Calculated properties

amorphous HfO2 with 6.7 OH per nm², reaction [C5H9O2]* + HfCl4 → Cl* + [C5H9O2]HfCl3* at a full inhibitor layer of pivalic acid (bound by tBuCOOH + OH* → C5H9O2* + H2O; 3.3 per nm²), 1.19 nm² cell, gas at 10 Pa
functional: transition-state theory on r²SCAN+rVV10
remark: not checked against measurements; from a constrained structure, not a true saddle; one patch of a glass that a learned potential made; the top is only an upper limit; the top may be a constrained point on the way into the layer; with estimated vibrations
log10 of the prefactor of the reaction from the adsorbed state in s⁻¹ at 250 °C: 11.8

bare TiN(100), reaction [C4H9S]* + ZrCl4 → Cl* + [C4H9S]ZrCl3 at a full inhibitor layer of butanethiol (bound by BuSH → C4H9S* + ½ H2; 5.6 per nm²), 1.78 nm² cell, gas at 10 Pa
functional: transition-state theory on r²SCAN+rVV10
remark: not checked against measurements; in the adsorbed product the ligand only bridges to the surface; other bonds change too; the reference layer relaxed to a lower form; with estimated vibrations
log10 of the product desorption prefactor in s⁻¹ (250 °C): 20.8
log10 of the desorption rate constant of the gaseous product in s⁻¹ at 250 °C: 9.7